Calculated properties

According to PBEsol, RbCdAs in P4/nmm (remark: without LO-TO splitting) has a highest-frequency Γ mode without LO–TO splitting of 171 cm-1.